Computed values

Within r²SCAN, an added Mo atom in a-ZrSiO₄ (charge +4, mean over cells' lowest sites) (remark: this method missed its lab check; a learned potential made the glass) is found to have a NN distance around Mo of 1.82 Å.